Calculated properties

With r2SCAN+U+rVV10, we obtain for Cs3RbMn2Cl9 in P-3m1, no. 164 an enthalpy of formation of -1.9 eV/atom.